Calculated properties

Nb3W5 in Im-3m, #229 by PBE (remark: doubtful: it includes the strain energy of another functional's geometry) -> energy of mixing from Nb and W in the Im-3m structure -56.30 meV/atom